Computed values

TaCr3Si4 [R3], +1% uniaxial strain along [0001] by revPBE → N(E) within ~0.2 eV of EF 0.921 states/eV per atom, E_strain 1.136 meV per atom, tension-positive uniaxial stress 2.615 GPa
NaTl [Fd-3m] by DFT-LDA → N(E) within ~0.2 eV of EF 0.287 states/eV per atom, average Fermi velocity 7.404 10⁵ m/s
manganese ruthenium platinum nitride (Mn6RuPtN2) [P4/mmm, tetragonal] by GGA-PBE (remark: doubtful) → N(E) within ~0.2 eV of EF 0.707 states/eV per atom, spin polarization ratio near the Fermi energy 12.92 %, maximum atom-resolved spin moment 3.230 μ_B
FeIr3 intermetallic [Pm-3m, cubic] by r²SCAN (remark: not the ground state) → N(E) within ~0.2 eV of EF 0.844 states/eV per atom, average Fermi velocity 4.204 10⁵ m/s, spin polarization ratio near the Fermi energy 22.16 %, maximum atom-resolved spin moment 3.257 μ_B
Ge5Sn3 [P3m1] by GGA-PBE → N(E) within ~0.2 eV of EF 0.068 states/eV per atom
PtSn4 intermetallic [Ccce, orthorhombic], -3.6% (001) biaxial strain, out-of-plane dimension fixed by rSCAN → N(E) within ~0.2 eV of EF 0.264 states/eV per atom
cobalt copper oxide (CoCuO4) [Amm2, orthorhombic] by DFT-LDA → N(E) within ~0.2 eV of EF 0.730 states/eV per atom
Zr3Nb3SnSb [R3] by GGA-PBE → N(E) within ~0.2 eV of EF 1.355 states/eV per atom